Calculated properties

Task: estimate the HSE06-D3(BJ)//r²SCAN+rVV10 result for the etch reaction MgCl2(s) + HNMe2(g) → MgCl(NMe2)(g) + HCl(g) of bulk MgCl2 (R-3m) (remark: only r2SCAN+rVV10 has a lab check's verdict).
Answer: total reaction energy per atom removed 4.41 eV

Task: estimate the r²SCAN+rVV10 result for a pair of identically oriented InSe monolayers stacked as AbbA BccB (at +4% biaxial strain, sites lettered from the bottom, anions in capitals) (remark: not checked against measurements).
Answer: calculated band-gap energy 0.8 eV

Task: estimate the transition-state theory on ωB97M-V//r²SCAN+rVV10 with a CCSD(T) cluster correction result for the reaction SiH3* → SiH* + H2(g) (elimination from an adsorbed fragment; the group's H leaves with one of its own H atoms) at the two atoms of one dimer (Si-SiH3 and Si-H) on otherwise H-saturated Si(001)(2×1) (2.36 nm² cell) (remark: not checked against measurements).
Answer: log₁₀ of the first-order rate constant for barrier crossing at 400 °C, in s⁻¹ -3.0, log₁₀ of the first-order rate constant for barrier crossing at 600 °C, in s⁻¹ 0.7, log₁₀ of the first-order rate constant for barrier crossing at 800 °C, in s⁻¹ 3.1 and log₁₀ of the first-order rate constant for barrier crossing at 1000 °C, in s⁻¹ 4.7

Task: estimate the r²SCAN-D4/SMD//B3LYP-D4 result for the aqueous cleavage of the Ga-Sb bond of Ga(OH)2(H2O)-SbH2 (a cluster model of GaSb) by acid hydrolysis with H3O⁺ (3 further explicit waters, etchant at 1 mol/L, hydrolysis) (remark: this method missed its lab check; the metal has fewer neighbors than in many solids, so may react far more easily than its film; the metal may hold too few waters; ωB97M-V's barriers on metals are below measured ones).
Answer: ΔG‡ at 25 °C (maximum rise in G from the reactants or any prior minimum) 88.1 kJ/mol and log10 of the Eyring rate constant per bond (s⁻¹) at 25 °C and 1 M etchant -2.6

Q: What does rev-vdW-DF2//r²SCAN+rVV10 give for the reaction SiH2Cl2(g) → SiHCl2* + H* (dissociative adsorption) at the two atoms of one dimer (bare Si and bare Si) on clean Si(001)-2×1, with one Ge atom in the nearest like top site that isn't bonded to the site (2.36 nm² cell) (remark: not checked against measurements)?
A: The adsorption energy prior to reaction, negative for binding is -0.49 eV and the overall reaction energy, from the separated reactants to the product is -2.17 eV.

Task: estimate the PBE0-D3(BJ)/SMD//B3LYP-D4 result for the aqueous cleavage of the Si-Ge bond of SiH(GeH3)(OH)-GeH3 (a cluster model of SiGe) by HF (3 further explicit waters, etchant at 1 mol/L, associative path) (remark: this method missed its lab check; in ωB97M-V/SMD it lies below a neighboring minimum, so is no barrier from that side).
Answer: free energy at 25 °C of the third activated complex (2 hydrogen transfers) with the separated reactants taken as zero 50.7 kJ/mol

Task: estimate the HSE result for interstitial Au in monoclinic HfO2 (P21/c) (net spin 1 μB at charge +2 and 0 μB at charge +1) (remark: one charge is never the lowest (negative U); one vibration describes it poorly; the host also self-traps holes; such barriers missed their lab check, and real ones can be far lower).
Answer: classical barrier to hole trapping by the defect in charge state +1, from configuration-coordinate curves 0.07 eV and Marcus barrier height for hole trapping at the defect with charge +1 0.02 eV

Q: What does r²SCAN+rVV10 give for SrTiO₃ with the perovskite structure ((001) film at +3% biaxial strain, space group Ima2, pseudocubic axes a ≤ b) (remark: this method missed its lab check; the cell is polar, so this may be a frozen ferroelectric's response; r2SCAN+rVV10 missed a lab check of how strain shifts anatase's soft mode; omits the quantum motion that keeps real SrTiO3 non-polar)?
A: The soft-mode frequency along the a axis is 67 cm^-1, the soft-mode frequency (E ∥ b) is 67 cm^-1, the soft-mode frequency ωs in the c direction is 150 cm^-1, the fractional soft-mode contribution to ε_ion along a is 0.20, the soft-mode fraction of the ionic dielectric constant along b is 0.20 and the soft-mode dielectric strength normalised to the sum over all polar phonons (E ∥ c) is 0.28.

Task: estimate the rev-vdW-DF2 result for the reaction Ru(EtCp)(dmpd)* → Ru(dmpd)* + (EtCp)* on Ru(0001) (dmpd: 2,4-dimethylpentadienyl) (remark: this method puts whole depositions too far uphill; an adsorbed state has a lower form, perhaps behind a barrier).
Answer: ΔrE for separately adsorbed species -2.48 eV

Q: What does RPBE//r²SCAN+rVV10 give for the reaction N(surface) + 3/2 F2(g) → 3 F(surface) + 1/2 N2(g) on initially bare β-Si3N4(10-10), after replacing 6.0 N per nm² by 3 F each (1.32 nm² cell) (remark: not checked against measurements; a rebuilt layer, which a real surface needn't reach)?
A: The average ΔE of reaction over the coverage range from zero to the present coverage is -11.98 eV.

Task: estimate the RPBE on r²SCAN geometries result for Os_W at the unstable stacking fault along the 1/2[11̄1] slip path on (110) in W (tungsten) (Im3̄m) (remark: not checked against measurements).
Answer: ΔE_seg (site adjacent to the fault plane, nearest position, negative = segregation favored) -0.646 eV

Q: What does r²SCAN+rVV10 give for the band of the umbrella of CH3 bonded to Si (2 modes per cell) at the reacting site after the step O-H* + SiMe3(NMe2) → O-SiMe2(NMe2)* + CH4 on SiO₂ (amorphous, surface OH: 4.1 nm⁻²) (1.5 nm² cell) (remark: such values missed their lab check in r2SCAN+rVV10; one small patch, and a learned potential made the glass; noisy force constants; the product may have lower forms)?
A: The harmonic band position averaged over modes with intensities as weights is 1285 cm^-1 and the harmonic frequency with H replaced by D is 1019 cm^-1.

Task: estimate the optB88-vdW//r²SCAN+rVV10 result for (cyclopentadienyl)tris(dimethylamido)hafnium adsorbed on a full inhibitor layer of methanesulfonic acid (bound by MeSO3H → CH3SO3* + ½ H2; 5.4 per nm²) on clean copper (111) surface (1.48 nm² cell) (remark: not checked against measurements; the reference layer relaxed to a lower form).
Answer: molecular adsorption energy (negative if bound) -0.93 eV

Q: What does LAK ΔSCF on r²SCAN geometries give for a Ga atom (neighbours O at 1.81, 1.82, 1.85 and 1.87 Å; nearest metal Zn at 2.86 Å) in amorphous InGaZnO₄ (defect-free, quenched sample 5) (remark: not checked against measurements; a learned potential made the glass)?
A: The Ga 2p XPS binding energy shift vs. the mean over Ga atoms in the defect-free film is -0.06 eV.

Q: What does ωB97X-D3(BJ) give for gaseous ZnH(OMe)⁻ (doublet, anion of: hydrido(methoxo)zinc) (remark: the ion is at best metastable)?
A: The zero-point energy correction is 1.214 eV, the min. harmonic vib. freq. is 49 cm^-1 and the highest harmonic vibrational frequency is 2947 cm^-1.

Task: estimate the r²SCAN+rVV10 result for AlN (wurtzite), Y content 16.7% of all cation sites, Y in alternate (0001) layers only (stress-free, Al40Y8N48 cell).
Answer: stiffened longitudinal acoustic velocity along c 9.42 km/s